First-principles data

YGa₂ (space group P6/mmm, No. 191), neutral Ga vacancy, Ga-rich by r²SCAN => E_f (unrelaxed) 2.19 eV
cubic GaAs, As vacancy, in the growth that favours it most by r2SCAN with HSE06 band edges => formation energy for EF in the middle of the band gap 2.77 eV